Calculated properties

We ran rev-vdW-DF2//r2SCAN+rVV10 on the reaction Ru(PhEt)(Et-chd) → Ru(PhEt)* + Et-chd* (Ru(PhEt)(Et-chd) = (1-ethyl-1,4-cyclohexadiene)(ethylbenzene)ruthenium) at a full inhibitor layer of (dimethylamino)trimethylsilane (bound by SiMe3(NMe2) → SiC5H14N* + ½ H2; 1.9 per nm²), less one molecule per cell, on bare ruthenium(0001) (1.57 nm² surface unit cell) (remark: not checked against measurements; the inhibitors move aside, over an unknown barrier) and found that its energy change of reaction from isolated reactants to adsorbed products is -1.37 eV. When the reaction ZnEt2 → C4H9Zn* + H* (by C-H scission; ZnEt2 = diethylzinc) on bare Mo(110) (1.12 nm² cell) is calculated with r2SCAN+rVV10 (remark: not checked against measurements; other bonds change too), the annealed-surface reaction energy, separated reactants to adsorbed products is -3.25 eV.